Compound & Symmetry & Case & Functional & Remark & Computed energy band gap [eV] & experimental value \\
\hline
Nb2As3P & - & (010) film, about 8 Å thick (on the ordered crystal's own axes) & DFT-HSE06 & - & 0.00 & - \\
monoclinic ordered YTa$_{0.5}$Nb$_{0.5}$O$_{4}$ & P2, monoclinic & - & HSE06@PBE & - & 5.60 & - \\
cubic CdO (cadmium monoxide) & F$\bar{4}$3m, cubic & (110) face, 5.5 Å thin film & DFT-PBE & - & 0.84 & bulk CdO (Fm-3m): optical gap 2.3 eV \\
Sb2AsPO8 & - & sheet & HSE06@PBE & - & 5.01 & - \\
CaTe (calcium monotelluride) & - & (110) thin film, roughly 9 Å in thickness, outermost Ca sites occupied by Cd & DFT-PBE & doubtful: the gap is so narrow that the bands may be crossed or inverted & 0.13 & - \\
AlN & Fm-3m & - & DFT-HSE06 & - & 6.07 & AlN (P63mc): band gap 6.02 eV \\
rhombohedral ordered Al$_{0.5}$In$_{1.5}$O$_{3}$ & R3, rhombohedral & - & DFT (LDA) & - & 1.91 & - \\
ScHfSi & P63/mmc & - & DFT-PBEsol & - & 0.00 & - \\